DFT results

Formula & Symmetry & Case & Functional & Result \\
\hline
Sn$_{2}$VTiS$_{8}$ & P$\bar{3}$m1, #164 & -3.6% isotropic strain within the (0001) plane & r2SCAN+D3(BJ) & density of states within about 0.4 eV of the Fermi level 0.216 states/eV per atom; spin polarisation near the Fermi level 68.72 %; largest spin moment on one atom 1.241 μB \\
Cu$_{7}$Ag & Fm$\bar{3}$m, #225 & - & GFN1-xTB (tight binding) & shear modulus (Hill average) 22.67 GPa; Young's modulus (Hill average) 62.28 GPa; elastic constant C11 101.6 GPa; elastic constant C12 72.66 GPa; elastic constant C44 30.63 GPa; Poisson's ratio (Hill average) 0.374 \\
Tl6WO12 & R-3 & on the lattice of La6WO12 & DFT-HSE06 & calculated band gap 1.28 eV \\
Ga$_{2}$CaSb & P4/mmm, #123 & - & SevenNet-l3i5 (machine-learned potential) & lowest optical phonon at the zone centre (negative if imaginary) 17.80 cm⁻¹ \\